Simulation summary

Task: estimate the r²SCAN on HSE06 geometries result for Cr on Ti's site in tetragonal SrTiO3 (space group I4/mcm) (charge -1, spin 3/2, about C1 symmetry, nucleus: O with 1 Ti at 1.90 Å, 1 Cr at 1.97 Å and 3 Sr at 2.65 to 2.75 Å, 1.97 Å from the atom with the most spin, mean of 3 alike) (remark: some of the distortion may be the host's own; its structure isn't quite that of the measured centre).
Answer: ¹⁷O nuclear quadrupole coupling e²Qq/h -2.08 MHz and Voronoi spin population of the atom 0.026 electrons

Q: What does r²SCAN give for diffusion of the pair of substitutional Cu and a vacancy on Ta sites along the (10-12) twin boundary in WC-type TaN (remark: not checked against measurements; the defect probably lies lower away from the boundary; not relaxed in its magnetic state)?
A: The migration barrier along the easiest direction, referenced to bulk is 0.60 eV and the migration barrier in the easiest direction minus the bulk's, plus the segregation energy is -0.80 eV.